First-principles data

Crystal  Symmetry  System  Method  Remark  Calculated Eg [eV]
Ir2CoZn  R3m  (11-20) surface, 6.7 Å film  PBEsol+DMFT  -  0.00
CaB2F8  C2/m  -  r2SCAN+rVV10  -  8.74
HfTi2Al2  -  (100) film, about 7 Å thick (on the ordered crystal's own axes), with In for the outermost Al  HSE12s  -  0.00
Ba2LaAu  P4mm  (110) surface, 8.3 Å film  HSE06  -  0.00
monoclinic CrP2 (100)  C2/m  film thickness 17.6 Å  HSE03  -  0.00
Fe3Al4  I4/mmm  (100) surface, 4.5 Å film  HSE06  -  0.00
tetragonal ULi3O4 (100)  I4/mmm  film thickness 8.9 Å  HSE06  doubtful: the result may owe much to the strain of another method's geometry  2.02
cubic KAt (001)  Fm-3m  film thickness 14.4 Å  PBEsol  -  3.13
tetragonal Ag2CaBaS2F2  P4mm  -  PBEsol  -  1.26
Sc5SiSe4  -  film, in (100) orientation,, roughly 9 Å in thickness, a {310} face of the cubic parent, outermost selenium substituted with sulfur  HSE06  -  0.00
trigonal Cu3NiSr2Si2 (11-20)  P3m1  film thickness 10.2 Å  r2SCAN  -  0.00
rhombohedral Ag3Pt  R-3m  -  HSE06  -  0.00
rhombohedral HgBeS2  R3m  -  PBEsol  -  0.85
orthorhombic ZnCd2S2Te (010)  Imm2  film thickness 4.2 Å  HSE12+SOC  -  2.42
GaIr2CaSi  -  film, in (100) orientation,, around 8 Å in thickness, indices relative to the ordered structure's axes, outermost Ca exchanged for Eu  HSE06  -  0.00
Zn4Sc5La  -  film, in (101) orientation,, around 10 Å in thickness, indices relative to the ordered structure's axes, outermost Sc exchanged for Mg  HISS  -  0.00
tetragonal NiYSiN (100)  P4/nmm  film thickness 5.4 Å  r2SCAN+rVV10  -  0.00
hexagonal Au3Co2Hf3 (10-10)  P-62m  film thickness 12.0 Å  r2SCAN  -  0.00
Sc2RhPd  P4/mmm  (110) surface, 6.8 Å film  HSE06  -  0.00
Cu2SnP2  P-3m1  (10-11) surface, 11.8 Å film  HISS  -  0.00
monoclinic GaInSe3  Cc  -  LDA  -  0.69
trigonal InCdRbBr6  P312  -  WC  -  2.63
hexagonal Pb2HgHf6  P-62m  -  HSE06  -  0.00
trigonal Cu2YLaO4  P-3m1  -  HISS+SOC  -  4.42